Calculated properties

Crystal, Symmetry, Functional, Result
Cs2Ga2TeS3, Cm, r2SCAN+rVV10, average QTAIM charge of Cs 0.83 e; average QTAIM charge of Ga 1.15 e; average QTAIM charge of Te -0.78 e; average QTAIM charge of S -1.06 e
cubic WPd12, "Im-3, No. 204", r2SCAN, imaginary part of the interband dielectric function at 0.5 eV 131; imaginary part of the interband dielectric function at 0.75 eV 63; imaginary part of the interband dielectric function at 1 eV 40; imaginary part of the interband dielectric function at 1.25 eV 31; imaginary part of the interband dielectric function at 1.5 eV 27; imaginary part of the interband dielectric function at 2 eV 27